* ordered Ga0.2Al0.8P (space group Imm2, No. 44), under 1 GPa: PET-OMAD-S (machine-learned potential) volume per atom 20.2 Å3/atom
* LiF (space group I4/mmm): r2SCAN+D3(BJ) D_calc 2.253 g/cm3, avg. NN distance rNN 1.914 Å, a 2.705 Å, lattice constant c 10.45 Å, d_avg (Li site to first-shell neighbours) 1.914 Å; vs observed: LiF (phase not stated): density = 2.64 g/cm³ (single crystal, 4 K)